Calculated properties

r2SCAN+rVV10 gives C30H30ClNO6S (P1, No. 1) a number of electrons in occupied 2p states per C atom of 2.8, a barycentre of the filled part of the C 2p band referenced to the valence band edge Ev of -5.41 eV, a number of electrons in occupied 1s states per H atom of 0.7, a barycentre of the filled part of the H 1s band referenced to the valence band edge Ev of -5.85 eV, a number of electrons in occupied 2p states per O atom of 4.4 and a barycentre of the filled part of the O 2p band referenced to the valence band edge Ev of -4.61 eV.

r²SCAN gives ScZr2NiAg2Al3 (Amm2, No. 38) a number of electrons in occupied 4d states per Ag atom of 9.6, a centre of gravity of the occupied Ag 4d states with respect to the Fermi energy of -5.73 eV, a number of electrons in occupied 3p states per Al atom of 2.6 and a centre of gravity of the occupied Al 3p states with respect to the Fermi energy of -2.93 eV.

r²SCAN predicts that Cr3Ir5 (I4/mmm, No. 139) has a number of electrons in occupied 3d states per Cr atom of 5.0, a centre of gravity of the occupied Cr 3d states with respect to the Fermi energy of -2.14 eV, a number of electrons in occupied 5d states per Ir atom of 7.9 and a centre of gravity of the occupied Ir 5d states with respect to the Fermi energy of -3.53 eV.

r2SCAN+rVV10 predicts that Cs3BiSe3 (P2_13, No. 198) has a number of electrons in occupied 5p states per Cs atom of 6.0, a barycentre of the filled part of the Cs 5p band referenced to the valence band edge Ev of -7.83 eV, a number of electrons in occupied 6s states per Bi atom of 1.8, a barycentre of the filled part of the Bi 6s band referenced to the valence band edge Ev of -10.09 eV, a number of electrons in occupied 6p states per Bi atom of 2.6 and a number of electrons in occupied 4p states per Se atom of 5.0.

r²SCAN predicts that BaCu6Te6S (P2, No. 3) has a number of electrons in occupied 5p states per Ba atom of 6.0, a centre of gravity of the occupied Ba 5p states with respect to the Fermi energy of -14.07 eV, a number of electrons in occupied 3d states per Cu atom of 9.8, a centre of gravity of the occupied Cu 3d states with respect to the Fermi energy of -2.74 eV, a number of electrons in occupied 5s states per Te atom of 1.8 and a centre of gravity of the occupied Te 5s states with respect to the Fermi energy of -11.90 eV.

r2SCAN+rVV10 predicts that Ag3NbCl8 (C222, No. 21) has a number of electrons in occupied 4d states per Ag atom of 9.9, a barycentre of the filled part of the Ag 4d band referenced to the valence band edge Ev of -2.22 eV, a number of electrons in occupied 4d states per Nb atom of 3.5, a number of electrons in occupied 3p states per Cl atom of 5.4 and a barycentre of the filled part of the Cl 3p band referenced to the valence band edge Ev of -2.93 eV.

r²SCAN predicts that CaPd2Zn2 (I4/mmm, No. 139) has a number of electrons in occupied 4d states per Pd atom of 9.6, a centre of gravity of the occupied Pd 4d states with respect to the Fermi energy of -3.14 eV, a number of electrons in occupied 3d states per Zn atom of 10 and a centre of gravity of the occupied Zn 3d states with respect to the Fermi energy of -7.38 eV.

r²SCAN predicts that MgTa6C3S6 (C2/m, No. 12) has a number of electrons in occupied 5d states per Ta atom of 3.8, a number of electrons in occupied 2p states per C atom of 3.4, a centre of gravity of the occupied C 2p states with respect to the Fermi energy of -5.18 eV, a number of electrons in occupied 3p states per S atom of 4.7 and a centre of gravity of the occupied S 3p states with respect to the Fermi energy of -4.28 eV.